First-principles data

With RPBE on r2SCAN geometries, we obtain for scandium diffusion via vacancies in molybdenum hemicarbide (space group #60) (Mo-site substitution plus Mo vacancy, a < c < b cell convention) (remark: not checked against measurements; activation energies built on it missed their lab check) a migration barrier (along [100]) of 2.69 eV, a upper bound on the migration barrier (within the (010) plane) of 2.74 eV, a upper bound on the migration barrier (in all three dimensions) of 2.80 eV and a top of the highest hop in which the guest moves (above the lowest guest-vacancy pair) of 2.33 eV. With r²SCAN, we obtain for Ca migration by the vacancy mechanism in Ni2Al3 (space group P-3m1) (on Ni's site, paired with a vacancy of Ni) (remark: not checked against measurements; an upper bound; activation energies built on it missed their lab check) a migration barrier (within the (001) plane) of 3.62 eV, a upper bound on the migration barrier (in all three dimensions) of 3.91 eV and a top of the highest hop in which the guest moves (above the lowest guest-vacancy pair) of 3.20 eV. With optB86b-vdW on r2SCAN geometries, we obtain for migration of the tin interstitial in ruthenium monosilicide (space group #221) (remark: not checked against measurements) a migration barrier (in all three dimensions) of 2.78 eV and a solution energy at the highest saddle (against bulk Sn) of 10.66 eV. With r²SCAN, we obtain for zinc diffusion via vacancies in tantalum mononitride (space group #187) (replacing nitrogen, with a nitrogen-site vacancy as its partner) (remark: not checked against measurements; activation energies built on it missed their lab check) a migration barrier (within the (001) plane) of 3.72 eV, a upper bound on the migration barrier (in all three dimensions) of 5.76 eV and a top of the highest hop in which the guest moves (above the lowest guest-vacancy pair) of 1.12 eV. With RPBE on r2SCAN geometries, we obtain for Sn migration by the vacancy mechanism in OsAl (space group Pm-3m) (on Os's site, paired with a vacancy of Os) (remark: not checked against measurements; an upper bound; activation energies built on it missed their lab check) a migration barrier (in all three dimensions) of 2.93 eV and a top of the highest hop in which the guest moves (above the lowest guest-vacancy pair) of 1.47 eV. With PBEsol on r2SCAN geometries, we obtain for lithium diffusion via vacancies in iridium monosilicide (space group #62) (replacing silicon, paired with a silicon vacancy, b the shortest and c the longest axis) (remark: not checked against measurements; activation energies built on it missed their lab check) a migration barrier (along [010]) of 0.81 eV, a upper bound on the migration barrier (in all three dimensions) of 1.61 eV and a top of the highest hop in which the guest moves (above the lowest guest-vacancy pair) of 0.18 eV. Calculations on Mo migration by the interstitial mechanism in TiSi2 (space group Cmcm) (axes a < c < b) with RPBE on r2SCAN geometries (remark: not checked against measurements) yield a migration barrier (along [100]) of 2.13 eV, a migration barrier (within the (010) plane) of 2.13 eV, a upper bound on the migration barrier (in all three dimensions) of 3.24 eV and a solution energy at the highest saddle (against bulk Mo) of 5.45 eV. Calculations on diffusion of the interstitial H along the Σ11 (113)[1-10] symmetric tilt grain boundary in L12 Al3Sc with RPBE (remark: not checked against measurements) yield a migration barrier (along [1-10]) of 0.57 eV, a migration barrier (along [33-2]) of 0.77 eV, a migration barrier in the easiest direction minus the bulk's of 0.42 eV and a migration barrier in the easiest direction minus the bulk's, plus the segregation energy of -0.31 eV. With PBEsol on r2SCAN geometries, we obtain for iridium diffusion via vacancies in niobium(IV) carbide (space group #225) (replacing carbon, with a carbon-site vacancy as its partner) (remark: not checked against measurements; the ideal crystal is unstable in this method; activation energies built on it missed their lab check) a migration barrier (in all three dimensions) of 2.67 eV and a top of the highest hop in which the guest moves (above the lowest guest-vacancy pair) of 1.84 eV. Calculations on diffusion of the pair of substitutional Ag and a vacancy on Si sites along the (114)[1-10] symmetric tilt grain boundary in C11b WSi2 with r²SCAN (remark: not checked against measurements) yield a migration barrier (along [1-10]) of 1.90 eV, a migration barrier (along [22-1]) of 3.66 eV and a migration barrier in the easiest direction minus the bulk's of 1.07 eV. Calculations on Pd migration by the interstitial mechanism in CoSi2 (space group Fm-3m) with r²SCAN (remark: not checked against measurements; a structure wasn't relaxed in its final electronic state) yield a migration barrier (in all three dimensions) of 2.89 eV, a solution energy at the highest saddle (against bulk Pd) of 2.80 eV, an energy of the true interstitial above the lowest form, where it takes a host atom's site of 0.62 eV and a migration barrier as a true interstitial, never resting on a host atom's site of 4.06 eV. With PBEsol, we obtain for Σ3 (112)[1-10] symmetric tilt grain-boundary diffusion of the substitutional Si–vacancy pair, vacancy on Al sites, in CsCl-type RhAl (remark: not checked against measurements) a migration barrier (along [1-10]) of 1.86 eV, a migration barrier (along [11-1]) of 2.42 eV, a migration barrier in the easiest direction minus the bulk's of -0.41 eV and a migration barrier in the easiest direction minus the bulk's, plus the segregation energy of -0.42 eV. Calculations on Σ3 (111)[1-10] symmetric tilt grain-boundary diffusion of the substitutional Cr–vacancy pair, vacancy on Ni sites, in CsCl-type NiAl with r²SCAN (remark: not checked against measurements; a path might leave an antisite behind; a lower path may exist) yield a migration barrier (along [1-10]) of 2.52 eV, a migration barrier (along [11-2]) of 2.52 eV, a migration barrier in the easiest direction minus the bulk's of -0.39 eV and a migration barrier in the easiest direction minus the bulk's, plus the segregation energy of -0.91 eV.